DFT results

PtSnS in Pca21 by PBEsol (remark: doubtful) → directional harmonic mean hole mass ⟨1/mh*⟩⁻¹ 0.451 m₀
YTlGeBr6 in P312, #149 by PBEsol → Debye temperature derived from elastic moduli 114.9 K
karelianite (vanadium(III) oxide), -2% biaxial strain in the (10-10) plane by PBEsol+SOC → total magnetic moment per atom 0.43 μB/atom
CaLaMg4 in Imm2, #44, on the lattice of CaLaIn4 by HSE06 → lowest zone-center optical phonon frequency (negative if imaginary) 64.48 cm⁻¹
K4Pd2S5O in Cm by SevenNet-l3i5 (machine-learned potential) → formation energy from the elements -0.55 eV per atom
BAl6Sb6As in R3m, #160 by PBEsol (remark: without LO-TO splitting) → top zone-centre optical mode 536 cm⁻¹
Rb2AuCl in Cmcm, #63, +1.2% uniaxial strain along [010] by HSE06 → lowest zone-center optical phonon frequency (negative if imaginary) 24.74 cm⁻¹
Al6NP2As3 in P3m1, #156 by PET-OMat-S (machine-learned potential) → B0 79 GPa